Calculated properties

With PET-OMAD-S (machine-learned potential), we obtain for W₂P₃ (C2/m, #12) a ΔE_f of -0.44 eV per atom.
Calculations on a neutral Si vacancy (V(Si)) in Ge₃Si₂C (I4̄m2, #119) (54-atom supercell) with r²SCAN yield an electronic density of states near the Fermi level (within about 0.4 eV) of 0.096 states/eV per atom.
Calculations on ScPb2BiO6 (P21/c) with LDA (remark: doubtful) yield a conduction-band effective mass of 0.53 m_e.
With B3LYP, we obtain for a Te-on-Nb substitution (Te(Nb)) in tetragonal YNbO₄ (I4₁/a, #88) (25% Te-doped) (remark: doubtful: the cells may differ in a second way, such as a distortion that only some of them made, so their differences needn't come from the stated change) a largest atomic spin magnetic moment of 0.248 μB.
Calculations on an Al-on-Fe substitution (Al(Fe)) in L12 FePd₃ (12.5% Al-doped) with mBEEF yield an electronic density of states near the Fermi level (within about 0.4 eV) of 0.707 states/eV per atom, a spin polarization near E_F of -39.11 %, a total spin moment per cell of 31.44 μB and a largest atomic spin magnetic moment of 3.505 μB.
With HSE06, we obtain for Mg substituting for In in ZrZnInAl (Pmmm) (1 in 8) an electronic density of states near the Fermi level (within about 0.4 eV) of 0.230 states/eV per atom.
With rVV10, we obtain for a Cd-on-Al substitution (Cd(Al)) in NbNiAl₂ (P4/mmm, #123) (substituted fraction x = 1/16) (remark: doubtful: it includes the strain energy of another functional's geometry) a substitution energy of 1.53 eV.
Calculations on the (100) surface of Ca2Sc2Sb2P (I4/mmm) (4.8 Å film) with HSE06 yield an electronic density of states near the Fermi level (within about 0.2 eV) of 0.514 states/eV per atom.